{"compound": "Zr₄N₅Te", "space_group": "P-3m1", "method": "GGA-PBEsol", "incompressibility [GPa]": 130}
{"compound": "TaPt", "space_group": "P4/nmm", "system": "(111) slab", "method": "r²SCAN", "specific surface energy [J/m^2]": 2.34}
{"compound": "Li29MgZnO(CN2)15(NH2)", "space_group": "Cm", "method": "r²SCAN+rVV10", "depth of the hole polaron level [eV]": 1.96, "self-trapping energy EST of a hole [eV]": 0.97}
{"compound": "TlBa6Bi5Cl30", "space_group": "P-1", "method": "HSEsol", "formation energy from the elements [eV per atom]": -1.72}
{"compound": "Y₂PtSi₆", "space_group": "Cmce", "system": "(111) slab", "method": "r²SCAN", "E_vac − EF [eV]": 3.97}
{"compound": "diniobium pentoxide (Nb₂O₅)", "space_group": "P4₁2₁2", "method": "the study of doping limits (r²SCAN, against HSE06's band edges)", "VBM-referenced Fermi energy at the hole-doping limit [eV]": 1.64}
{"compound": "Bi3Sc2IrO9", "space_group": "P-3", "method": "HSE06+D3", "calculated minimum direct band gap [eV]": 2.62, "bandgap calculated with spin–orbit coupling (SOC) [eV]": 2.21, "density [g cm⁻³]": 7.91, "energy relative to competing phases [meV/atom]": 110}
{"compound": "CuAg₅", "space_group": "C2/m", "method": "r²SCAN", "density [g cm⁻³]": 10.19, "energy relative to competing phases [meV/atom]": 61, "cohesive energy (E_coh) [eV per atom]": 2.98, "density of states at the Fermi level [per eV per atom]": 0.26}